Computed values

compound; symmetry; system; functional; remark; net spin moment [μB/atom]
AmCl3; P6_3/m, no. 176; (0001) surface plane, 4.1 Å film; PBEsol; -; 1.50
LiMnIrO6; P312, no. 149; (11-20) surface plane, 5.0 Å film; HISS; -; 0.33
VOF2; Imm2; sheet, 3 layers; rev-vdW-DF2; -; 0.25
FeCo2Ni2; R-3m, no. 166; (10-11) surface plane, 6.4 Å film; PBEsol; -; 1.52
Ti4VGa5; P4/mmm; (101) surface, 8.1 Å film; r2SCAN+D3(BJ)-ATM; doubtful; 0.27
FeGeOS; P212121; (010) surface, 3.6 Å film; HISS; -; 0.50
YbCr2Si2; I4/mmm, no. 139; (1 0 0) surface plane, 5.6 Å film; PBEsol+SOC; "doubtful; 4f moments left out"; 0.46
Ni5PdFe2; I4/mmm; -; PBEsol; -; 1.17
CsVSe2; C2/c, no. 15; (0 0 1) surface plane, 10.6 Å film; HSE06; doubtful: the run may have ended in a false, metastable or unconverged electronic or spin state; 0.38
MgNi5; -; thin (010)-oriented layer, about 11 Å thick, with Pt for the outermost Ni; r²SCAN; -; 0.31
PrAlH6; R-3m, no. 166; -; HSE03; -; 0.25
FeCoPtNi; R3m, no. 160; (11-20) surface plane, 3.9 Å film; r²SCAN; -; 1.57
Cs2UI6; P-3m1, no. 164; (10-10) surface plane, 14.3 Å film; PBEsol; -; 0.22
DyCuAl; P-62m, no. 189; (10-10) surface plane, 6.0 Å film; PBEsol; doubtful; 0.51
RhPt2Zn; I4/mmm; (100) surface, 7.7 Å film; r²SCAN; -; 0.15
CaFePN; P4/nmm; (100) surface, 3.6 Å film; r2SCAN+SOC; -; 0.49
In2Ga2ZnCuO8; Pm, no. 6; -; r²SCAN; -; 0.07
Sc5Co4Ga; P4/mmm, no. 123; (1 1 0) surface plane, 4.4 Å film; HSEsol; -; 0.35
LaRuFeSi2; I-4m2, no. 119; (1 0 0) surface plane, 6.2 Å film; r²SCAN; -; 0.48
FeCoNi3; Cmcm, no. 63; (1 1 0) surface plane, 13.8 Å film; BEEF-vdW; -; 1.27
FeCoPt; P-6m2; (11-20) surface, 8.2 Å film; PBEsol; -; 1.68
Fe2B; I4/mcm, no. 140; (1 0 0) surface plane, 7.5 Å film; r²SCAN; -; 1.60
MnGaSn; I4/mmm, no. 139; (0 0 1) surface plane, 6.1 Å film; PBEsol+SOC; -; 1.02
rutile-type CrO2; -; (1 0 0) surface plane, 4.4 Å film; PBEsol; -; 0.67
VWSn; I4/mmm, no. 139; (1 1 0) surface plane, 4.5 Å film; PBEsol; -; 0.27
Rh2Ni; Pmmn, no. 59; -; r2SCAN+rVV10; -; 0.51
MgMnSi; P4/nmm, no. 129; (1 0 0) surface plane, 5.7 Å film; r²SCAN; -; 1.20
MnIr2Al4; -; (0001) film, about 13 Å thick (on the ordered crystal's own axes), with In for the outermost Al; HSE03; -; 0.49
CrCo3; P6_3/mmc, no. 194; (0001) surface plane, 3.9 Å film; r²SCAN; doubtful; 0.35
Ta2CrMo2Fe; C2/m, no. 12; -; MS1; -; 0.52
IrGa2O6; -; thin (010)-oriented layer, about 10 Å thick (on the ordered crystal's own axes), with S for the outermost O; PBEsol; -; 0.02
Sr2Ca2FePtO8; Amm2, no. 38; -; PBEsol; -; 0.28